formula; symmetry; system; functional; result
TiVRu2Si4; P4/mmm; on the lattice of TiVNi2Si4; r2SCAN meta-GGA; "electronic density of states near the Fermi level (within about 0.2 eV) 0.589 states/eV per atom; spin polarization near the Fermi level 10.43 %; largest atomic spin magnetic moment 1.036 μB"
YHfInGa; F-43m, cubic; -; DFT-LDA; "electronic density of states near the Fermi level (within about 0.2 eV) 0.995 states/eV per atom; average Fermi velocity 3.593 10⁵ m/s"